## 4H-SiC, Pd(Si) center, 4H polytype, charge -1, spin 3/2, on the hexagonal site of Si, about C3v symmetry, nucleus: Si with 4 C at 1.83 to 1.90 Å, 3.09 Å from the atom with the most spin, mean of 6 alike
HSE06 hybrid DFT results
remark: the isotropic part lacks core polarization
²⁹Si Fermi contact term: 1.27 MHz
axial component b of the ²⁹Si hyperfine tensor (A∥ = a + 2b): -0.23 MHz

## diamond cubic Si (space group Fd-3m), Bi on Si's site, charge 0, spin 1/2, about Td symmetry, nucleus: Si with 4 Si at 2.36 Å, 5.91 Å from the atom with the most spin, mean of 24 alike
PBEsol on HSE06 geometries results
remark: the cell is far too small for this state; rough, as it's sensitive to the k-mesh; the isotropic part lacks core polarization
²⁹Si Fermi contact term: -6.62 MHz
axial component b of the ²⁹Si hyperfine tensor (A∥ = a + 2b): -0.09 MHz